Calculated properties

## H/Si(001)-(2×1) (fully covered apart from the reacting sites), band of the wag of SiH2 bonded to two Si (mixed with the bend of SiH bonded to Cl and two Si; one mode per cell) at the reacting site before the step Cl* + H* → HCl(g) (with both atoms from the first of two neighbouring top atoms that aren't dimerised (SiH-Cl and SiH-H); each site atom also has an outer H), computational cell 2.4 nm² in area
r2SCAN+rVV10 results
wave number (harmonic): 656 cm⁻¹
ν̃_harm with H replaced by ²H: 497 cm⁻¹

## hydroxylated (101) face of α-cristobalite SiO2 with 4.9 OH nm⁻² present as single silanols, band of the O-H stretch of OH bonded to Si (2 modes per cell) at the reacting site before the step O-H* + Hf(NEtMe)4 → O-Hf(NEtMe)3* + HNEtMe, computational cell 1.6 nm² in area
rev-vdW-DF2 results
remark: such values missed their lab check in r2SCAN+rVV10
intensity-weighted average harmonic wavenumber: 3622 cm⁻¹

## 4H-carborundum (P6_3mc), complex of an interstitial hydrogen atom and a silicon-on-carbon antisite defect, 4H polytype, charge +1, Cs symmetry, local vibrational mode: the highest of 3, mainly a stretch of Si-H
PBEsol at r2SCAN's lattice results
wave number within the harmonic approximation: 2036 cm⁻¹

## H-covered Ge(111), band of the Ge-H stretch of GeH bonded to three Ge (one mode per cell) at the reacting site before the step GeH3(g) + H* → GeH4(g) (at a surface Ge atom), 1.2 nm² cell
r2SCAN+rVV10 results
wave number (harmonic): 2044 cm⁻¹
anharmonic vibrational frequency in the Morse approximation: 1962 cm⁻¹
ν̃_harm with H replaced by ²H: 1455 cm⁻¹